Simulation summary

* half-Heusler CoSbV, neutral vanadium vacancy, 24-atom supercell, referenced to the pure elements: PET-OMat-S (machine-learned potential) E_f -0.18 eV